DFT results

hexagonal Ag2Ca (space group P6/mmm)
functional: HSE
density of states within about 0.4 eV of the Fermi level: 0.325 states/eV per atom